Calculated properties

GeSc2Se4 (space group C2/m); DFT (PBEsol); formation enthalpy -1.26 eV atom⁻¹
GeHf2SiZr2 (space group C2); DFT (PBEsol); formation enthalpy -0.79 eV atom⁻¹